Computed values

crystal & space group & method & result \\
\hline
In1 S6 Sc1 Y2 & R3, no. 146 & DFT (r2SCAN) & electrons per atom (filled shells, Y 4d) 1.6; electrons per atom (filled shells, Sc 3d) 1.6; electrons per atom (filled shells, In 5s) 0.9; band centre from the valence band top (filled shells, In 5s) -6.02 eV; electrons per atom (filled shells, In 5p) 1.5; electrons per atom (filled shells, S 3p) 4.8 \\
Ge1 I8 In2 & C2/m, no. 12 & r2SCAN+rVV10 & electrons per atom (filled shells, I 5p) 5.2; band centre from the valence band top (filled shells, I 5p) -1.66 eV \\
B1 Ge3 Nb5 & P6$_{3}$/mcm, no. 193 & DFT (r2SCAN) & electrons per atom (filled shells, B 2p) 2.3; band centre from the Fermi level (filled shells, B 2p) -3.59 eV \\
TlLuMnSe3 & Cmcm & r2SCAN+rVV10 & electrons per atom (filled shells, Tl 6s) 1.9; band centre from the valence band top (filled shells, Tl 6s) -4.50 eV; electrons per atom (filled shells, Tl 6p) 0.9; electrons per atom (filled shells, Lu 5d) 2.0; electrons per atom (filled shells, Lu 4f) 14; band centre from the valence band top (filled shells, Lu 4f) -4.55 eV \\
Au1 Pd8 Se2 & Cm, no. 8 & DFT (r2SCAN) & electrons per atom (filled shells, Pd 4d) 9.3; band centre from the Fermi level (filled shells, Pd 4d) -2.59 eV; electrons per atom (filled shells, Au 5d) 9.8; band centre from the Fermi level (filled shells, Au 5d) -3.71 eV; electrons per atom (filled shells, Se 4p) 4.1; band centre from the Fermi level (filled shells, Se 4p) -5.73 eV \\
Al3 Y2 Zn4 & Cmce, no. 64 & DFT (r2SCAN) & electrons per atom (filled shells, Y 4d) 2.5; band centre from the Fermi level (filled shells, Y 4d) -2.02 eV; electrons per atom (filled shells, Zn 3d) 9.9; band centre from the Fermi level (filled shells, Zn 3d) -7.60 eV; electrons per atom (filled shells, Al 3p) 2.9; band centre from the Fermi level (filled shells, Al 3p) -3.07 eV \\
La2ZnIn3 & Pmm2 & DFT (r2SCAN) & electrons per atom (filled shells, In 5s) 1.1; band centre from the Fermi level (filled shells, In 5s) -5.87 eV; electrons per atom (filled shells, In 5p) 2.2; band centre from the Fermi level (filled shells, In 5p) -2.14 eV \\
Cs3 Pa1 Pb2 Se6 & C2/m, no. 12 & r2SCAN+rVV10 & electrons per atom (filled shells, Pa 5f) 1.7; band centre from the valence band top (filled shells, Pa 5f) -0.96 eV; electrons per atom (filled shells, Se 4p) 4.7; band centre from the valence band top (filled shells, Se 4p) -1.56 eV \\
ZnFeGeO4 & P4122 & r2SCAN+U & electrons per atom (filled shells, Ge 4p) 0.9; band centre from the valence band top (filled shells, Ge 4p) -6.30 eV; electrons per atom (filled shells, O 2p) 5.2; band centre from the valence band top (filled shells, O 2p) -4.42 eV \\
B1 Fe2 Ga1 O5 & Pbam, no. 55 & r2SCAN+U & electrons per atom (filled shells, B 2p) 1.0; band centre from the valence band top (filled shells, B 2p) -6.84 eV; electrons per atom (filled shells, O 2p) 5.1; band centre from the valence band top (filled shells, O 2p) -5.08 eV \\
F5 H8 N2 Ti1 & Pnma, no. 62 & r2SCAN+U+rVV10 & electrons per atom (filled shells, F 2p) 5.7; band centre from the valence band top (filled shells, F 2p) -5.55 eV \\
Ga3 I6 In1 Na2 & C2/m, no. 12 & r2SCAN+rVV10 & electrons per atom (filled shells, In 5s) 1.9; band centre from the valence band top (filled shells, In 5s) -3.22 eV; electrons per atom (filled shells, In 5p) 1.1; electrons per atom (filled shells, Ga 4s) 2.0; band centre from the valence band top (filled shells, Ga 4s) -4.15 eV; electrons per atom (filled shells, Ga 4p) 1.1 \\